{"compound": "NaAgGaBO4", "space_group": "No. 82", "method": "r²SCAN", "energy of mixing ΔE_mix (reference states: Ag2GaBO4 and Na2GaBO4, both in space group I-4) [meV per atom]": -1.580}